AlGaSSe (P3m1), -3% biaxial strain in (0001), no Poisson relaxation by evGW0@r2SCAN → calculated min. direct gap 3.556 eV